Q: What does DD-PBE0 give for a-In-Sn-Zn-O (In:Sn:Zn = 3:1:2) containing an H_i defect (remark: a learned potential made the glass; not checked against measurements; some of its traps are shallow in r2SCAN, and may ionise in a larger cell)?
A: The SD over sites of E(OH beside 2 trapped e⁻) − E(hydride) at q = -1 is 0.38 eV.

Task: estimate the HISS result for a-Al-Sn-Zn-O (Al:Sn:Zn = 1:2:4) containing an H_i defect (remark: a learned potential made the glass; not checked against measurements; some of its traps are shallow in r2SCAN, and may ionise in a larger cell).
Answer: SD over sites of E(OH beside 2 trapped e⁻) − E(hydride) at q = -1 0.44 eV